Within r2SCAN, Sc2In6SnC [R-3m] is found to have a theoretical Eg of 0.00 eV.
Tl2BaMo2O8 [R-3m] was studied in r2SCAN, where its theoretical Eg equals 3.94 eV.
Zn2Al3Sb3Se2 [Imm2] was studied in HSE06, where its theoretical Eg equals 1.57 eV.
RbSn(CO3)F [P3m1] was studied in PBE, where its theoretical Eg equals 3.02 eV.
Within r2SCAN, Pd2GaSb [Pmn21] is found to have a theoretical Eg of 0.00 eV.
Sr3(BO3)P [P63/mmc] was studied in r2SCAN, where its theoretical Eg equals 2.57 eV.
Within r2SCAN, W2ReB12 [Cmcm] is found to have a theoretical Eg of 0.00 eV.
Within r2SCAN, K5AuO2I2 [Pbam] is found to have a theoretical Eg of 2.51 eV.
Within HSE06+D3, CsICl2 [R-3m] is found to have a theoretical Eg of 3.40 eV.
NaNb2S4 [P2/m] was studied in LDA, where its theoretical Eg equals 0.00 eV.
NaInZrBr6 [R3] was studied in vdW-DF-cx, where its theoretical Eg equals 2.03 eV.
Within HSE06, ordered Mg0.75Zn0.25O [Pmn21] is found to have a theoretical Eg of 4.52 eV.